compound; case; functional; remark; IR intensity per cell with the field normal to the surface [km/mol]
α-cristobalite SiO2(101) with 4.9 single silanols per nm²; band of the O-H stretch of weakly hydrogen-bonded OH bonded to Si (one mode per cell) at the reacting site before the step Hf-O-H* + SiMe3(NMe2) → Hf-O-SiMe3* + HNMe2 (earlier: HfCl4 binds at O-H and loses Cl as HCl, then H2O replaces the grafted group's Cl with OH, releasing HCl (three times)), 1.6 nm² cell; rev-vdW-DF2; not checked against measurements; 14